Computed values

With transition-state theory on ωB97M-V//r2SCAN+rVV10, we obtain for the reaction [C5H13O2Si]* + HfCl4 → Cl* + [C5H13O2Si]HfCl3* at a full inhibitor layer of trimethoxy(propyl)silane (bound by Si(nPr)(OMe)3 + H* → SiC5H13O2* + CH4O; 2.3 per nm²), less one molecule per cell, on hydroxylated m-ZrO2(-111), bridging OH coverage 4.5 nm⁻² (1.33 nm² supercell, gas pressure 10 Pa) (remark: not checked against measurements; with estimated vibrations) a log10 of the rate constant of the reaction from the adsorbed state in s⁻¹ (250 °C) of -18.9.

With optB88-vdW//rev-vdW-DF2, we obtain for the surface reaction SiH4_ad → SiH3_ad + H_ad on Si-terminated MoSi2(112) (tetragonal phase) in the presence of 14.5 coadsorbed F per nm² (1.24 nm² of surface per periodic cell) (remark: the same calculation in rev-vdW-DF2 missed its lab check on clean surfaces' barriers; the layer has a lower arrangement that the search missed; the barrier may be too high, as the path starts above the reactants' lowest state; the saddle has no imaginary mode on a rigid slab; the surface itself rearranges; the layer rearranges into a higher form than its reference, and a lower one may exist; may include a further rebuilding of the surface) an energy of the transition state relative to the gas-phase reactant of 0.95 eV and an energy of the transition state less that on the clean surface, both relative to the gas of 0.67 eV.